B2 BaTe: calculated and measured properties

### Bulk modulus
| source | value | notes |
|---|---|---|
| AFQMC | 38.13 GPa | calculated |
| r2SCAN+rVV10 | 36.5 GPa | calculated |
| lab | 27.5 GPa | 8-coordinate, high-pressure phase |